Simulation summary

[DFT-r2SCAN] La2Au3Ga4Al (P-4m2): 44 component of the elastic stiffness tensor in Voigt notation = 26.8 GPa
[DFT-r2SCAN] CoZnGa (Pmmm): 55 component of the elastic stiffness tensor in Voigt notation = 39.1 GPa
[DFT-r2SCAN] Mn2TiAl (Fm-3m): 11 component of the elastic stiffness tensor in Voigt notation = 172 GPa, 12 component of the elastic stiffness tensor in Voigt notation = 65.6 GPa
[DFT-r2SCAN] Nb9Te8 (P1): 25 component of the elastic stiffness tensor in Voigt notation = -4.8 GPa, 26 component of the elastic stiffness tensor in Voigt notation = -6.3 GPa, 34 component of the elastic stiffness tensor in Voigt notation = 1.1 GPa, 36 component of the elastic stiffness tensor in Voigt notation = -1.3 GPa